DFT results

## CoRuZr4 in I422
PET-OMat-S (machine-learned potential) results
E_f: -0.31 eV atom⁻¹

## Ru4VSc3 in R-3m
DFT (PBEsol) results
E_f: -0.47 eV atom⁻¹

## Sr2TeI2 in R-3m
rev-vdW-DF2 results
E_f: -1.93 eV atom⁻¹

## FeSe4 in C2/m
DFT (r2SCAN) results
E_f: -0.06 eV atom⁻¹

## InSc2CSn in P4/mmm
DFT (PBEsol) results
E_f: -0.38 eV atom⁻¹

## Sn3AuNi3 in Cm
hybrid DFT (HSE06) results
remark: doubtful: it includes the strain energy of another functional's geometry
E_f: -0.16 eV atom⁻¹

## In3Pd2RhY2La in Amm2
DFT (r2SCAN) results
E_f: -0.88 eV atom⁻¹

## AlAuV4Si2 in P-6m2
OFR2 results
E_f: 0.12 eV atom⁻¹

## Mg6TiSe8 in Fm-3m
SevenNet-l3i5 (machine-learned potential) results
E_f: -1.18 eV atom⁻¹

## Sn4CuPd2 in R-3m
optB88-vdW results
remark: doubtful: it includes the strain energy of another functional's geometry
E_f: -0.29 eV atom⁻¹

## Zn2HgMg2Se5 in I-4m2
DFT (PBEsol) results
E_f: -0.78 eV atom⁻¹

## ZrPbSe3 in Pnma
DFT (LDA) results
remark: doubtful: it includes the strain energy of another functional's geometry
E_f: -0.97 eV atom⁻¹

## Ga6InSb7 in R3m
vdW-DF-C09 results
remark: doubtful: it includes the strain energy of another functional's geometry
E_f: -0.09 eV atom⁻¹

## Lu2Ni3MnGe4 in P-4m2
MACE-MPA-0 (machine-learned potential) results
E_f: -0.60 eV atom⁻¹

## C6H12Cl2HgN4O3 in P-1
SevenNet-0+D3(BJ) (machine-learned potential) results
E_f: -0.51 eV atom⁻¹

## PdAg2CuIn2 in P3m1
DFT (r2SCAN) results
E_f: -0.14 eV atom⁻¹